DFT results

RPBE//rev-vdW-DF2 run on SiF₂N(CH₃)₂(ads) → SiFN(CH₃)₂(ads) + F(ads) on HfSi(210) (Si termination, b < c < a setting) (remark: not checked against measurements) finished: reaction energy for separately adsorbed reactants and products = -0.34 eV